Computed values

aluminum arsenide (AlAs) ((001) in-plane biaxial strain of -1.5%) was studied in LDA, where its strain energy equals 3.723 meV/atom and its direction-averaged in-plane stress σ$_{ip}$ (positive for tension) equals -1.813 GPa. rock-salt SrS in Fm-3m (-0.5% uniaxial strain along [001]) was studied in MACE-MPA-0 (machine-learned potential), where its strain energy equals 0.218 meV/atom and its tension-positive uniaxial stress equals -0.514 GPa. Within rSCAN, zinc blende beryllium sulfide (+0.5% axial strain in the [110] direction) is found to have a strain energy of 0.177 meV/atom and a tension-positive uniaxial stress of 0.872 GPa. body-centered tetragonal indium (+2% axial strain in the [100] direction) was studied in PET-OMAD-S (machine-learned potential) (remark: doubtful), where its strain energy equals 0.357 meV/atom and its tension-positive uniaxial stress equals 0.233 GPa. Within GFN1-xTB (tight binding), α-Sn in Fd-3m (+1% biaxial strain in the (001) plane) is found to have a strain energy of 1.268 meV/atom and a direction-averaged in-plane stress σ$_{ip}$ (positive for tension) of 0.572 GPa. Within rev-vdW-DF2, KTaO3 in Pm-3m (-0.75% biaxial strain in the (001) plane) is found to have a strain energy of 2.303 meV/atom and a direction-averaged in-plane stress σ$_{ip}$ (positive for tension) of -3.847 GPa. Within PET-OMat-S+D3(BJ) (machine-learned potential), B4 magnesium selenide ((0001) in-plane biaxial strain of -2%) is found to have a strain energy of 5.043 meV/atom and a direction-averaged in-plane stress σ$_{ip}$ (positive for tension) of -1.585 GPa. carbon (C) in Fd$\bar{3}$m, cubic ((001) in-plane biaxial strain of +1.6%, no out-of-plane cell relaxation) was studied in LCBOP (force field), where its strain energy equals 10.28 meV/atom and its direction-averaged in-plane stress σ$_{ip}$ (positive for tension) equals 17.42 GPa. Within PET-OMat-S (machine-learned potential), ZnMgSSe in P3m1, trigonal ((0001) in-plane biaxial strain of -0.5%) is found to have a strain energy of 0.358 meV/atom and a direction-averaged in-plane stress σ$_{ip}$ (positive for tension) of -0.496 GPa. C54 titanium disilicide ((001) in-plane biaxial strain of +2%, no out-of-plane cell relaxation) was studied in MACE-MPA-0 (machine-learned potential), where its strain energy equals 10.16 meV/atom and its direction-averaged in-plane stress σ$_{ip}$ (positive for tension) equals 5.735 GPa. YSeH in P$\bar{6}$m2, hexagonal (+1.6% axial strain in the [11$\bar{2}$0] direction) was studied in optB86b-vdW, where its strain energy equals 1.968 meV/atom and its tension-positive uniaxial stress equals 2.443 GPa. Within GGA-PBEsol, Al$_{3}$NP$_{2}$ in P3m1, trigonal ((11$\bar{2}$0) in-plane biaxial strain of -1.6%) is found to have a strain energy of 5.813 meV/atom and a direction-averaged in-plane stress σ$_{ip}$ (positive for tension) of -3.463 GPa. Mg$_{2}$SrN$_{2}$ in P$\bar{3}$m1, trigonal (+1.6% axial strain in the [11$\bar{2}$0] direction) was studied in GGA-PBEsol, where its strain energy equals 1.828 meV/atom and its tension-positive uniaxial stress equals 2.610 GPa. fluorite-type PtAl2 in Fm-3m (+4.5% biaxial strain in the (110) plane, other dimensions held) was studied in GGA-PBEsol (remark: doubtful), where its strain energy equals 59.13 meV/atom. Within MACE-MPA-0 (machine-learned potential), LaAl2Ge2 in P-3m1 (-2% uniaxial strain along [0001]) is found to have a strain energy of 1.808 meV/atom and a tension-positive uniaxial stress of -1.303 GPa. zinc blende SiGe ((001) in-plane biaxial strain of -1%) was studied in PET-OMat-S (machine-learned potential), where its strain energy equals 2.106 meV/atom and its direction-averaged in-plane stress σ$_{ip}$ (positive for tension) equals -1.489 GPa.